With LDA, we obtain for GaLa3MnS7 [P6_3, No. 173] (remark: not the ground state) a computed band gap of 0.55 eV. With r2SCAN, we obtain for a neutral Ir vacancy (site 1 of 3) in Ta3Ir5 [Cmmm] (32-atom cell, Ir-rich) a formation energy of 2.27 eV. With r2SCAN, we obtain for a neutral Pd antisite on the Cu site in CoCu2Pd9 [P4/mmm, No. 123] (48-atom host supercell) (remark: not the ground state) a mean outward shift of the defect site's first shell of neighbours of 0.031 Å and a largest shift of a host atom of 0.035 Å. With vdW-DF3-opt2, we obtain for AsCaGeRu2 [I4mm, No. 107] a computed band gap of 0.00 eV. Calculations on Si incorporated on the Ge sublattice in As2GeLa4 [I-42d, No. 122] (1-in-4 replacement) with LDA yield a density of states within about 0.4 eV of the Fermi level of 0.778 states/eV per atom. Calculations on the (100) surface of Nb6VPd [I4/mmm] (11.4 Å film) with SG4 (remark: doubtful: it includes the strain energy of another functional's geometry) yield a surface energy of 2.44 J/m². Calculations on CoMn (10-10) [P-3m1, No. 164] (t_film = 6.3 Å) with MEAM (force field) yield a surface energy of 1.63 J/m². With PBEsol, we obtain for MnFe5Ni6 [C2/m] a formation energy of -0.03 eV per atom.